Computed values

| Compound | Symmetry | Case | Functional | Result |
|---|---|---|---|---|
| Pt2HfS4 | I41/a | - | r2SCAN+rVV10 | ΔH_f -1.00 eV/atom |
| Cs3(P2O2F10)(PF6) | P-1 | (1-10) surface | r2SCAN+rVV10 | VBM depth below vacuum 6.34 eV |
| AlNOF₄ | #100 | - | BSE on r2SCAN | oxygen K-edge XANES linear dichroic signal 15.33 Mb; energy of the first O K-edge peak below the conduction band minimum (BSE) 6.2 eV |
| (NF3)(CF4) | R3m | - | HSE06+D3 | computed minimum vertical gap between the valence and conduction bands 9.27 eV; ρ 1.70 g/cc; energy relative to competing phases 4 meV per atom |
| ordered Cs₂Te₁.₅S₁.₅ | #4 | - | r2SCAN+rVV10 | computed electronic band gap 1.16 eV |
| ScHfB₄ (112) | #51 | - | r2SCAN | E_surf 2.83 J/m2 |
| brannerite-type ZnV2O6 | C2/m | - | r2SCAN+U | ε_∞ 5.32; min. optical phonon freq. 72 cm^-1; maximum phonon frequency ω_max at Γ (with NAC) 985 cm^-1; refractive index for light polarised along the slowest principal axis 2.43; max. principal BEC of V 6.51 e |
| Pt2HfS6 | P-31m | - | r2SCAN+rVV10 | bulk modulus 37 GPa |